We ran r2SCAN on GeSi₃ (C2/m, no. 12) and found that its calculated band gap is 0.73 eV.